gas-phase dissociative electron attachment e⁻ + Te(NEtMe)2 → Te(NEtMe) + NEtMe⁻ by r2SCAN-D4//ωB97X-D3(BJ) (remark: not checked against measurements) → thermochemical threshold energy at 0 K 0.94 eV
the gas-phase dissociative electron attachment e⁻ + La(NH2)(OEt)2 → La(NH2)(OEt)⁻ + OEt by B2GP-PLYP-D3(BJ)//ωB97X-D3(BJ) (remark: not checked against measurements; a structure keeps a stray imaginary mode) → thermochemical threshold energy at 0 K 4.06 eV
the gas-phase ion-pair formation e⁻ + BH2(NiPr2) → BH(NiPr2)⁺ + H⁻ + e⁻ by ωB97M-V//ωB97X-D3(BJ) (remark: not checked against measurements) → thermochemical threshold energy at 0 K 9.48 eV
gas-phase dissociative electron attachment e⁻ + YCl3(NHMe2) → YCl2(NHMe2) + Cl⁻ by CCSD(T)//ωB97X-D3(BJ) (remark: not checked against measurements) → thermochemical threshold energy at 0 K 2.22 eV
gas-phase dissociative ionization e⁻ + CoCp(CO)(OH2) → CoCp(OH2)⁺ + CO + 2 e⁻ by PBE0-D3(BJ)//ωB97X-D3(BJ) (remark: not checked against measurements; a ground state's spin is unsure) → thermochemical threshold energy at 0 K 7.34 eV
gas-phase dissociative ionization e⁻ + MgCl(OtBu) → MgCl⁺ + OtBu + 2 e⁻ by CCSD(T)//ωB97X-D3(BJ) (remark: not checked against measurements) → thermochemical threshold energy at 0 K 11.99 eV
the gas-phase ion-pair formation e⁻ + Pt(CO)2(PMe3) → Pt(CO)2⁻ + PMe3⁺ + e⁻ by ωB97M-V//ωB97X-D3(BJ) (remark: not checked against measurements) → thermochemical threshold energy at 0 K 8.36 eV
C2H4⁺ + ZrF4 + 2e⁻ fragmentation channel of gas-phase ZrF4(C2H4) under electron impact by CCSD(T)//ωB97X-D3(BJ) (remark: not checked against measurements) → thermochemical threshold energy at 0 K 10.78 eV
the gas-phase dissociative electron attachment e⁻ + VCl3(NCO) → VCl2(NCO)⁻ + Cl by CCSD(T)//ωB97X-D3(BJ) (remark: not checked against measurements; some of this molecule's thresholds have a large triples correction) → thermochemical threshold energy at 0 K 0.29 eV
the gas-phase ion-pair formation e⁻ + CoCp(CO)(NCMe) → Co(CO)(NCMe)⁺ + Cp⁻ + e⁻, NCMe: acetonitrile by ωB97M-V//ωB97X-D3(BJ) (remark: not checked against measurements; a ground state's spin is unsure) → thermochemical threshold energy at 0 K 6.40 eV
gas-phase ion-pair formation e⁻ + YCl2(NHtBu) → YCl(NHtBu)⁺ (rearranged) + Cl⁻ + e⁻ by CCSD(T)//ωB97X-D3(BJ) (remark: not checked against measurements) → thermochemical threshold energy at 0 K 7.43 eV
the gas-phase dissociative electron attachment e⁻ + YH(NMe2)2 → Y(NMe2)2 + H⁻ by ωB97M-V//ωB97X-D3(BJ) (remark: not checked against measurements) → thermochemical threshold energy at 0 K 2.40 eV
electron-impact cracking of MoCl6 gas to MoCl5⁺ + Cl + 2e⁻ by CCSD(T)//ωB97X-D3(BJ) (remark: not checked against measurements; some of this molecule's thresholds have a large triples correction) → thermochemical threshold energy at 0 K 10.44 eV
gas-phase dissociative electron attachment e⁻ + GaCl2(hfac) → GaCl(hfac) + Cl⁻, hfac: hexafluoroacetylacetonato by B2GP-PLYP-D3(BJ)//ωB97X-D3(BJ) (remark: not checked against measurements) → thermochemical threshold energy at 0 K 0.88 eV
the gas-phase dissociative electron attachment e⁻ + W(PF3)4 → W(PF3)3 + PF3⁻ by B2GP-PLYP-D3(BJ)//ωB97X-D3(BJ) (remark: not checked against measurements) → thermochemical threshold energy at 0 K 2.29 eV
gas-phase dissociative electron attachment e⁻ + Ru(allyl)Cl(CO) → Ru(allyl)(CO) + Cl⁻ by CCSD(T)//ωB97X-D3(BJ) (remark: not checked against measurements; some of this molecule's thresholds have a large triples correction) → thermochemical threshold energy at 0 K 0.59 eV